Calculated properties

## amorphous As$_2$Se$_3$ network, reaction As-As + H2 → As-H + H-As of one molecule with one As-As bond, at one 2.54 Å bond picked as typical, with the attacked As bonded to 2 Se and 1 As, and the leaving As to 2 Se and 1 As at angles of 86° and 96° to the bond, at the transition state
r2SCAN+rVV10 results
remark: a learned potential made the glass
Bader effective charge of the As being attacked: 0.38 e
leaving As Bader charge: 0.45 e
Bader charge of the molecule's attacking hydrogen: -0.06 e
Bader charge of the transferred hydrogen: -0.06 e